Computed values

Task: estimate the r²SCAN+rVV10, from the Fermi surface result for the barium molybdenum telluride BaMo3Te3 in P6_3/m, #176.
Answer: mean plasma frequency 2.42 eV

Q: What does r²SCAN+rVV10, from the Fermi surface give for AgTe3 in R-3m?
A: The mean plasma frequency is 6.70 eV.

Q: What does r²SCAN+rVV10, from the Fermi surface give for the Hg-Cd compound HgCd2 in P6_3/mmc, #194?
A: The mean plasma frequency is 7.34 eV.

Task: estimate the r²SCAN+rVV10, from the Fermi surface result for BiIrSe2 in R-3m.
Answer: mean plasma frequency 4.19 eV

Task: estimate the r²SCAN+rVV10, from the Fermi surface result for Y3Te2Se2 in C2/m, #12.
Answer: mean plasma frequency 3.03 eV

Task: estimate the PBEsol, from the Fermi surface result for MAX-phase Ti2GaN.
Answer: mean plasma frequency 3.64 eV

Q: What does r²SCAN+rVV10, from the Fermi surface give for Hg2AsF6 in I4/mmm, #139?
A: The mean plasma frequency is 2.20 eV.

Q: What does r²SCAN, from the Fermi surface give for the Zn-Al compound Zn3Al in Pm-3m, #221?
A: The mean plasma frequency is 11.42 eV.

Q: What does r²SCAN, from the Fermi surface give for Be2GaN in P63/mmc?
A: The mean plasma frequency is 6.32 eV.

Q: What does r²SCAN+rVV10, from the Fermi surface give for Y3InTe2 in Immm?
A: The mean plasma frequency is 2.54 eV.

Q: What does r²SCAN+rVV10, from the Fermi surface give for the Na-Mg-Bi compound Na2MgBi2 in P4/nmm, #129?
A: The mean plasma frequency is 4.31 eV.

Task: estimate the r²SCAN, from the Fermi surface result for BiGe3O8 in Immm, #71.
Answer: mean plasma frequency 2.48 eV

Q: What does r²SCAN, from the Fermi surface give for the Cu-Al compound Cu3Al in I4/mmm, #139?
A: The mean plasma frequency is 8.70 eV.

Task: estimate the r²SCAN+rVV10, from the Fermi surface result for Po2Te3 in C2/m, #12.
Answer: mean plasma frequency 6.63 eV

Task: estimate the r²SCAN, from the Fermi surface result for the Ba-Ca compound BaCa2 in P-3m1, #164.
Answer: mean plasma frequency 2.38 eV

Q: What does r²SCAN+rVV10, from the Fermi surface give for the Cu-Hg-Zn compound CuHgZn in Imma, #74?
A: The mean plasma frequency is 7.14 eV.

Q: What does r²SCAN+rVV10, from the Fermi surface give for the calcium titanium niobium oxide Ca2TiNbO6 in P2_1/c, #14?
A: The mean plasma frequency is 3.19 eV.

Q: What does r²SCAN, from the Fermi surface give for Nb3WTe6Se2 in Imm2, #44?
A: The mean plasma frequency is 2.19 eV.

Task: estimate the r²SCAN+rVV10, from the Fermi surface result for the K-Pd compound K4Pd in Cmcm, #63.
Answer: mean plasma frequency 3.01 eV

Q: What does r²SCAN+rVV10, from the Fermi surface give for the barium lead indium oxide Ba2PbInO6 in Fm-3m, #225?
A: The mean plasma frequency is 2.26 eV.

Q: What does r²SCAN, from the Fermi surface give for the lutetium sulfide Lu3S4 in Cmmm, #65?
A: The mean plasma frequency is 4.01 eV.

Task: estimate the r²SCAN, from the Fermi surface result for Cu3SeS2 in I-4m2, #119.
Answer: mean plasma frequency 5.27 eV

Task: estimate the r²SCAN, from the Fermi surface result for WRu3 in P63/mmc.
Answer: mean plasma frequency 5.35 eV

Q: What does r²SCAN, from the Fermi surface give for the titanium palladium antimonide Ti7Pd9Sb9 in C2, #5?
A: The mean plasma frequency is 0.98 eV.